Computed values

InGaZnO4 with an amorphous structure, Ga atom (bonded to 4 O; 3.91 Å from the defect) at an O vacancy holding one H (charge -1; as H on metal; the missing O was bonded to 3 In and 1 Ga; nearest metals Ga at 1.5 Å, Zn at 1.9 Å, Ga at 2.2 Å, Zn at 3.2 Å and Ga at 3.3 Å) by LAK on r²SCAN geometries (remark: such values missed their lab check; a learned potential made the glass; metals trap two of the electrons, and in HSE06 such forms are almost never as stable as charge +1) -> ⁷¹Ga quadrupolar coupling constant C_Q 21.4 MHz